Q: What does ωB97M(2)//PBE0-D3(BJ) give for the gas-phase reaction TaH3 → TaH2 + H (remark: not checked against measurements; spin-orbit coupling is treated only roughly)?
A: The DH_298 (bond dissociation enthalpy) is 312.7 kJ/mol.

Task: estimate the CCSD(T)//PBE0-D3(BJ) result for the gas-phase reaction Hf(MeCp)(OH)3 → Hf(MeCp)(OH)2 + OH (remark: not checked against measurements).
Answer: DH_298 (bond dissociation enthalpy) 520.1 kJ/mol

Task: estimate the PBE0-D3(BJ) result for the gas-phase reaction Hf(SMe)4 → Hf(SMe)3 + SMe (remark: not checked against measurements).
Answer: DH_298 (bond dissociation enthalpy) 377.7 kJ/mol and ΔS of reaction at T = 298 K and p = 1 bar 170 J/(mol K)

Q: What does ωB97M-V//PBE0-D3(BJ) give for the gas-phase reaction GaBr3(thf) → GaBr3 + THF (thf: tetrahydrofuran) (remark: this method missed its lab check)?
A: The DH_298 (bond dissociation enthalpy) is 110.0 kJ/mol, the reaction Gibbs energy, ΔrG, at T = 298 K and p = 1 bar is 61 kJ/mol, the reaction Gibbs energy, ΔrG, at T = 500 K and p = 1 bar is 26 kJ/mol and the reaction Gibbs energy, ΔrG, at T = 700 K and p = 1 bar is -9 kJ/mol.

Task: estimate the ωB97M(2)//PBE0-D3(BJ) result for the gas-phase reaction V(CF3)Cl3 → VCl3 + CF3.
Answer: DH_298 (bond dissociation enthalpy) 172.3 kJ/mol

Task: estimate the r2SCAN-D4//PBE0-D3(BJ) result for the gas-phase reaction WEtCl5 → WCl5 + Et (remark: spin-orbit coupling is treated only roughly).
Answer: DH_298 (bond dissociation enthalpy) 91.7 kJ/mol

Task: estimate the CCSD(T)//PBE0-D3(BJ) result for the gas-phase reaction AlH2(SMe) → AlH2 + SMe (remark: not checked against measurements).
Answer: DH_298 (bond dissociation enthalpy) 378.4 kJ/mol

Task: estimate the r2SCAN-D4//PBE0-D3(BJ) result for the gas-phase reaction Hf(allyl)(NMe2)3 → Hf(NMe2)3 + allyl (remark: not checked against measurements).
Answer: DH_298 (bond dissociation enthalpy) 260.8 kJ/mol